formula, functional, remark, "energy change for attachment to the step from the lower terrace, relative to the terrace site [eV]"
a single Mo adatom at an A step (with a square microfacet) of Re(0001), RPBE, -, -0.917
a single Ag adatom at a close-packed step of V(110), r2SCAN+rVV10, the program warned about an electronic state, -0.218
single Pt adatom at a type-A step edge (square microfacet) of Pd(111), r2SCAN+rVV10, "the adatom is metastable, as it's lower once it enters or rearranges the surface; the slab's magnetism may be an artefact", -1.088
a single Hf adatom at a B step (with a triangular microfacet) of Ru(0001), r2SCAN+rVV10, the program warned about an electronic state; the slab's magnetism may be an artefact, -0.747
a single Sn adatom at an A step (with a square microfacet) of Ag(111), r2SCAN+rVV10, -, -0.861
a single Ag adatom at a B step (with a triangular microfacet) of Mg(0001), r2SCAN+rVV10, "the adatom is metastable, as it's lower once it enters or rearranges the surface", -0.710
one adsorbed tin atom at a step with a triangular microfacet (B type) on the (111) surface of gold, PBEsol, -, -0.615
single Ag adatom at a type-A step edge (square microfacet) of Ir(111), r2SCAN+rVV10, -, -0.768